DFT results

## Ca and Hf co-doped wurtzite AlN (8.33% and 8.33% of cation sites, respectively), (0001) film, -3% biaxial strain, one Al40Ca4Hf4N48 SQS, single-domain
PBEsol results
remark: the same calculation in r2SCAN+rVV10 missed its lab check
out-of-plane d33,f of a substrate-clamped film: 3.29 pm/V